Simulation summary

formula & symmetry & system & functional & result \\
\hline
K2CdSiTe4 & I-42m & (100) surface, 8.5 Å film & DFT-LDA & IP 5.5 eV \\
TaMo$_3$CN$_3$ & P3m1 & Cl-on-C substitution (Cl$_\text{C}$), 1/4 substitution & r2SCAN meta-GGA & ΔE$_{sub}$ 3.6 eV \\